Calculated properties

At the rev-vdW-DF2 level, the dissociation of adsorbed HCOOH into adsorbed HCOO and H on Mo(111) shows a r(O···H) of the scissile bond in the transition structure of 1.30 Å, a magnitude of the TS imaginary frequency with the slab atoms held fixed of 1344 cm^-1, a net adsorbate charge at the transition state from Bader analysis of -1.14 e and a zero-point vibrational energy correction to the forward reaction barrier of -0.18 eV.
According to rev-vdW-DF2, H–acac bond cleavage in adsorbed Hacac to give acac* and H* on the (111) face of Ir (Hacac: acetylacetone (enol), acac: acetylacetonate) has a r(O···H) of the scissile bond in the transition structure of 1.39 Å, a magnitude of the TS imaginary frequency with the slab atoms held fixed of 1110 cm^-1, a net adsorbate charge at the transition state from Bader analysis of -0.38 e and a zero-point vibrational energy correction to the forward reaction barrier of -0.18 eV.
At the rev-vdW-DF2 level, CH3CH(CH3)OH* dissociation to CH3CH(CH3)O* + H* on CO/Rh(111) with 9.9 CO species/nm² (1.01 nm² cell) shows a r(O···H) of the scissile bond in the transition structure of 1.84 Å, a magnitude of the TS imaginary frequency with the slab atoms held fixed of 122 cm^-1, a net adsorbate charge at the transition state from Bader analysis of -0.14 e and a zero-point vibrational energy correction to the forward reaction barrier of -0.15 eV.
According to rev-vdW-DF2, amidine formation on Ru(10-15) via Me-amd(ad) + HCOOH(ad) → HMe-amd(ad) + HCOO(ad) (HMe-amd: N,N'-dimethylacetamidine, Me-amd: N,N'-dimethylacetamidinate) has a r(O···H) of the scissile bond in the transition structure of 1.15 Å, a transition-state N–H distance for the bond being formed of 1.41 Å, a magnitude of the TS imaginary frequency with the slab atoms held fixed of 660 cm^-1, a net adsorbate charge at the transition state from Bader analysis of -0.48 e and a zero-point vibrational energy correction to the forward reaction barrier of -0.07 eV.